We ran r²SCAN on the V_N–F complex in TaN (space group P-62m) (F next to 5 Ta, including the vacancy's formation, F taken from F2 gas, removed N referred to the pure element) (remark: not checked against measurements) and found that its heat of solution without zero-point correction is 2.39 eV and its zero-point-corrected energy of solution ΔE_sol is 2.41 eV. We ran r2SCAN+rVV10 on one triplet O2 molecule in densified SiO₂ glass (at one cell's lowest site, centred 2.96 Å from the nearest atom of the undisturbed glass, closest contact O to O 2.88 Å) (remark: not checked against measurements; the glass is a bond-switching model; the search can miss sites where the gas takes an electron or reacts) and found that its binding energy of the dissolved species in the host (free gas as zero, negative if bound) is -0.32 eV and its zero-point energy (ZPE) contribution to the energy of solution is 0.03 eV. When silicon-site magnesium in CoSi₂ (space group Fm-3m) (rich limits set by the pure elements or spontaneous vacancies, ignoring other compounds) is calculated with r²SCAN (remark: not checked against measurements), the heat of solution of bulk magnesium at the Co-rich limit is 0.99 eV and the heat of solution of bulk magnesium at the Si-rich limit is 1.61 eV. When iridium interstitial in hydrogenated SiCN glass, 39 at.% hydrogen (charge +2, Fermi level at mid-gap, mean over cells' lowest sites) is calculated with PBEsol on r2SCAN geometries (remark: not checked against measurements; the glass is a bond-switching model; the glass settled further in some cells), the solution energy referenced to bulk Ir is 4.47 eV and the solution energy relative to a free Ir atom is -3.90 eV. When one H2O molecule in amorphous Si4O5N2 (at one cell's lowest site, centred 2.66 Å from the nearest atom of the undisturbed glass, closest contact H to O 2.11 Å) is calculated with rev-vdW-DF2 on r2SCAN+rVV10 geometries (remark: not checked against measurements; a learned potential made the glass; for the intact gas, which may also react with the glass), the binding energy of the dissolved species in the host (free gas as zero, negative if bound) is -0.56 eV. We ran r2SCAN on r2SCAN+rVV10 geometries on one Ne atom in porous organosilicate glass (SiCOH) with a CH3:Si ratio of 2:3 (Si₂₇C₁₈O₄₅H₅₄ model) (at one cell's lowest site, centred 3 Å from the nearest atom of the undisturbed glass, closest contact Ne to H 2.99 Å) (remark: not checked against measurements; the glass is a bond-switching model) and found that its binding energy of the dissolved species in the host (free gas as zero, negative if bound) is -0.05 eV. We ran r²SCAN on an interstitial Al atom in Si-rich hydrogenated amorphous silicon nitride (a-SiN:H) containing 13 at.% H (charge +1, Fermi level at mid-gap, mean over cells' lowest sites) (remark: not checked against measurements; the glass is a bond-switching model) and found that its solution energy referenced to bulk Al is 0.30 eV and its solution energy relative to a free Al atom is -3.28 eV. We ran PBEsol on rescaled r2SCAN geometries on C trapped at a vacancy of Cu in CuAl2 (space group I4/mcm) (C next to 5 Al, including the vacancy's formation, C taken from diamond, removed Cu referred to the pure element) (remark: not checked against measurements) and found that its heat of solution without zero-point correction is 2.14 eV. We ran r2SCAN+rVV10 on one Xe atom in amorphous SiOCN with 11% H (modelled as Si40O40N18C10H14) (at one cell's lowest site, centred 2.84 Å from the nearest atom of the undisturbed glass, closest contact Xe to H 2.87 Å) (remark: not checked against measurements; the glass is a bond-switching model) and found that its binding energy of the dissolved species in the host (free gas as zero, negative if bound) is -0.36 eV and its zero-point energy (ZPE) contribution to the energy of solution is 0.01 eV. When Mo interstitial in amorphous SiBCN with an H content of 8% (charge +4, Fermi level at mid-gap, mean over cells' lowest sites) is calculated with DD-PBE0 on r2SCAN geometries (remark: not checked against measurements; the glass is a bond-switching model; the guest binds to a flaw of the glass in some cells; the glass settled further in some cells; this method may prefer other sites), the solution energy relative to a free Mo atom is -0.12 eV. When titanium-site cobalt in TiB₂ (space group P6/mmm) (rich limits set by the pure elements or spontaneous vacancies, ignoring other compounds) is calculated with PBEsol on r2SCAN geometries (remark: not checked against measurements; may not be converged with the cell's size), the heat of solution of bulk cobalt at the Ti-rich limit is 4.44 eV and the heat of solution of bulk cobalt at the B-rich limit is 1.05 eV. When an added Mo atom in a-AlN (charge +4, Fermi level at mid-gap, mean over cells' lowest sites) is calculated with PBEsol on r2SCAN geometries (remark: not checked against measurements; a learned potential made the glass), the solution energy referenced to bulk Mo is 4.91 eV and the solution energy relative to a free Mo atom is -2.20 eV. When the V_Ir–N complex in IrSi (space group Pnma) (N next to 3 Si and 1 Ir, including the vacancy's formation, N taken from NH3 with release of H2, removed Ir referred to the pure element) is calculated with r²SCAN (remark: not checked against measurements), the heat of solution without zero-point correction is 2.92 eV and the zero-point-corrected energy of solution ΔE_sol is 2.51 eV. When titanium-site magnesium in TiC (space group Fm-3m) is calculated with r²SCAN (remark: not checked against measurements), the solution energy of Mg relative to bulk Mg and bulk Ti is 4.67 eV. When Zn on Ti's site in TiN (space group Fm-3m) is calculated with PBEsol on r2SCAN geometries (remark: not checked against measurements), the solution energy of Zn relative to bulk Zn and bulk Ti is 4.24 eV. When aluminum-site ruthenium in Al₃Sc (space group Pm-3m) (rich limits set by the pure elements or spontaneous vacancies, ignoring other compounds) is calculated with optB86b-vdW on r2SCAN geometries (remark: not checked against measurements), the heat of solution of bulk ruthenium at the Al-rich limit is -0.39 eV and the heat of solution of bulk ruthenium at the Sc-rich limit is -1.03 eV. We ran HSE06 on r2SCAN geometries on an extra Sr atom in FSG dielectric (SiOF) (7% F) (charge +1, Fermi level at mid-gap, mean over cells' lowest sites) (remark: not checked against measurements; the glass is a bond-switching model) and found that its solution energy relative to a free Sr atom is -2.55 eV. When an extra K atom in amorphous In2O3 (charge +1, Fermi level at mid-gap, mean over cells' lowest sites) is calculated with DD-PBE0 on r2SCAN geometries (remark: not checked against measurements; a learned potential made the glass), the solution energy relative to a free K atom is -2.40 eV. When nitrogen-site manganese in WN (space group Pm-3m) (rich limits set by the pure elements or spontaneous vacancies, ignoring other compounds) is calculated with PBEsol on r2SCAN geometries (remark: not checked against measurements), the heat of solution of bulk manganese at the W-rich limit is 0.64 eV and the heat of solution of bulk manganese at the N-rich limit is 1.73 eV. We ran RPBE on r2SCAN geometries on an extra Mg atom in amorphous TiN (relaxed from the largest voids, mean over sites) (remark: not checked against measurements; a learned potential made the glass) and found that its solution energy referenced to bulk Mg is 0.26 eV. We ran DD-PBE0 on r2SCAN geometries on one Mo interstitial in phosphorus-doped silica glass with one P per eight Si (charge +3, Fermi level at mid-gap, mean over cells' lowest sites) (remark: not checked against measurements; the glass is a bond-switching model) and found that its solution energy relative to a free Mo atom is -0.43 eV. When Co interstitial in hydrogenated amorphous silicon nitride (a-SiN:H, 20 at.% H) (charge +2, Fermi level at mid-gap, mean over cells' lowest sites) is calculated with r²SCAN (remark: not checked against measurements; the glass is a bond-switching model; the glass settled further in some cells; the guest binds to a flaw of the glass in some cells), the solution energy referenced to bulk Co is 3.10 eV and the solution energy relative to a free Co atom is -1.53 eV. When Cu on Nb's site in NbC (space group Fm-3m) (rich limits set by the pure elements or spontaneous vacancies, ignoring other compounds) is calculated with optB86b-vdW on r2SCAN geometries (remark: not checked against measurements), the heat of solution of bulk copper at the Nb-rich limit is 3.33 eV and the heat of solution of bulk copper at the C-rich limit is 3.20 eV. When an added Mg atom in a-SiO₂ (charge 0, mean over cells' lowest sites) is calculated with HSE06 on r2SCAN geometries (remark: not checked against measurements; a learned potential made the glass), the solution energy relative to a free Mg atom is -0.86 eV.